a-In-Ga-O (cation ratio In:Ga = 3:1), O atom (bonded to 2 In and 1 Ga; 3.83 Å from the defect) at interstitial H (charge +1; as a hydroxyl; nearest metals Ga at 2.3 Å, In at 2.6 Å, In at 2.8 Å, In at 3.0 Å and In at 3.0 Å)
functional: LAK on r2SCAN geometries
remark: such values missed their lab check; a learned potential made the glass
quadrupole coupling C_Q of ¹⁷O: 4.84 MHz

polar orthorhombic (Pca21) ZrO2 with Lu on 6.25% of the cation sites and Ta on 6.25% of the cation sites, stress-free, one quasi-random Zr28Lu2Ta2O64 cell, lowest unconstrained path found for polarization reversal in 32 formula units
functional: PBEsol
remark: not checked against measurements; its saddle is one of uniform reversal
switching barrier: 36.5 meV per formula unit

first intermediate in the aqueous cleavage of the Al-O bond of Al(OH)2(H2O)-OSi(OH)3 (a cluster model of a silicate of Al) by H2PO4⁻, 3 further explicit waters, etchant at 1 mol/L, a path on which the metal first binds the new group; at this point: with the bond whole and a new group other than water on the metal
functional: ωB97M-V/SMD//B3LYP-D4
Al-O Wiberg bond order (bond to the leaving group): 0.58
intrinsic atomic orbital charge on the central Al: 1.52 e
intrinsic atomic orbital charge on the leaving O: -1.07 e

α-cristobalite SiO2(101) with 4.9 single silanols per nm², gain peak (mostly the Si-H stretch of SiH2 bonded to two O; the higher in wavenumber of 2 such) in the infrared difference spectrum (after less before, reacting groups only, field normal to the surface, 20 cm-1 line width) of the step O-SiH3* + H2O → O-SiH2(OH)* + H2 (earlier: SiH3(NiPr2) binds at O-H and loses NiPr2 as HNiPr2), 1.6 nm² cell
functional: r2SCAN+rVV10
remark: such values missed their lab check in r2SCAN+rVV10; the product may have lower forms
harmonic wavenumber: 2276 cm-1

Si(100)(2×1)-Cl (one Cl atop each dimer atom) with 5.1 F per nm² substituted for Cl, 1.18 nm² surface cell
functional: r2SCAN+rVV10
number of broken back bonds in the cell: 0.0

SiGe (F-43m) with N replacing 3.12% of the Ge atoms (7.3×10²⁰ cm⁻³), periodically doped ordered alloy, neutral dopants in the 3m-symmetric configuration, cell held at the pristine r2SCAN size and shape, no spin-orbit interaction
functional: HSE06 on r2SCAN geometries
remark: not checked against measurements
calculated band gap of the undoped host: 1.091 eV
calculated gap between the doped cell's filled and empty bands (at the sampled k-points): 0.492 eV

Si2N2O (Cmc2_1), complex of a missing O atom and interstitial H (v(O)–H(i)), lowest-energy configuration for each charge state
functional: HSE06
remark: the supercell may bias an open shell's anisotropy; not checked against measurements
slope of the formation energy with tensile biaxial strain in the (001) plane (charge -2, Fermi level at the valence band top): 53 meV/%
slope of the formation energy with tensile strain under uniaxial stress along [100] (charge -2, Fermi level at the valence band top): 30 meV/%

glassy InGaZnO4, O atom (bonded to 1 In, 1 Ga and 1 Zn; 2.49 Å from the defect) at interstitial H (charge -1; as H on metal; nearest metals In at 1.7 Å, Ga at 2.4 Å, In at 2.6 Å, In at 3.1 Å and In at 3.2 Å)
functional: r²SCAN
remark: such values missed their lab check; a learned potential made the glass; usually not the lowest form at this charge
quadrupole coupling C_Q of ¹⁷O: 4.58 MHz
field-gradient asymmetry η: 0.67